{"compound": "ordered Ba₀.₅Ca₀.₅SeO₄", "space_group": "R-3", "method": "r2SCAN shifted to the HSE06 gap", "refractive index at long wavelengths": 1.72, "electronic permittivity": 2.95, "refractive index at 589 nm": 1.74, "birefringence at long wavelengths": 0.022, "birefringence at 589 nm": 0.023, "Abbe number": 57}
{"compound": "Ba3Sb2O", "space_group": "Cmcm", "method": "r2SCAN+rVV10", "electrons per atom (filled shells, O 2p)": 5.3, "band centre from the valence band top (filled shells, O 2p) [eV]": -3.26}
{"compound": "Ag₂CoSc₈", "space_group": "C2/m", "method": "r2SCAN", "plasma frequency [eV]": 1.34, "rms Fermi velocity [×10⁵ m/s]": 1.56, "resistivity times mean free path [×10⁻¹⁶ Ω m²]": 47.5, "lowest plasma frequency [eV]": 1.13, "highest plasma frequency [eV]": 1.44, "resistivity times mean free path along best axis [×10⁻¹⁶ Ω m²]": 41.7}
{"compound": "Pd₂Li₆O₇", "space_group": "P-1", "method": "r2SCAN", "calculated least direct gap [eV]": 1.34}
{"compound": "Sc4MgRu5", "space_group": "P4/mmm", "method": "r2SCAN", "mean Bader charge (Sc) [e]": 1.48, "mean Bader charge (Mg) [e]": 1.57, "mean Bader charge (Ru) [e]": -1.49}
{"compound": "BaTi10S16", "space_group": "P-1", "method": "r2SCAN", "states at the Fermi level [per eV per atom]": 0.38}
{"compound": "Zn₃Yb₂Ge₃", "space_group": "C2/m", "method": "r2SCAN", "elastic constant (C11) [GPa]": 140, "elastic constant (C12) [GPa]": 32.3, "elastic constant (C13) [GPa]": 36.9, "elastic constant (C22) [GPa]": 143, "elastic constant (C23) [GPa]": 48.9, "elastic constant (C33) [GPa]": 129}
{"compound": "Tl2PmSmSe4", "space_group": "P2/m", "method": "r2SCAN+rVV10", "formation energy [eV/atom]": -1.6}
{"compound": "Zn₉Cu₂La₃", "space_group": "Immm", "method": "r2SCAN", "electrons per atom (filled shells, Zn 3d)": 10, "band centre from the Fermi level (filled shells, Zn 3d) [eV]": -7.42}
{"compound": "FeZr6N4", "space_group": "Cmcm", "method": "r2SCAN", "mean Bader charge (Fe) [e]": -2.06, "mean Bader charge (Zr) [e]": 1.64, "mean Bader charge (N) [e]": -1.94}
{"compound": "Al₇Au₃Gd", "space_group": "R-3c", "method": "r2SCAN", "largest spin moment within a sphere [μB]": 7.13, "best other order less best altermagnet [meV per magnetic atom]": -4.4}
{"compound": "Ga₄Pt₂Ca₃", "space_group": "C2/m", "method": "r2SCAN", "reflectance (450 nm) [%]": 54, "reflectance (550 nm) [%]": 54, "reflectance (633 nm) [%]": 54, "reflectance (650 nm) [%]": 55}